DFT results

With a fit to the RPA's screening (on r²SCAN's bands), we obtain for delafossite-type NdCuO$_2$ a range-separation parameter μ of 1.28 Å⁻¹. Calculations on chalcopyrite CuBS$_2$ with HSE06, of the electrons alone, at long wavelengths yield a birefringence magnitude of 0.051 and a n of 2.611. With Meep, on r²SCAN with the gap of HSE06, we obtain for inverse trirutile Cr$_2$TeO$_6$ a polarization contrast ratio of the wire grid at a wavelength of 248 nm of 8.0 dB and a wire-grid pass-axis transmission (248 nm) of 75 %. With Boltzmann equation in r²SCAN, we obtain for wurtz-stannite Cu$_2$HgSiS$_4$ a relative coherence contribution to the lattice thermal conductivity at 300 K (BTE, r2SCAN) of 10.37 %, an average phonon linewidth-to-frequency ratio at 300 K from the Boltzmann transport equation with r2SCAN of 4.11 % and a directionally averaged lattice thermal conductivity κ$_L$ at 300 K from the r2SCAN phonon BTE of 1.41 W/(m K).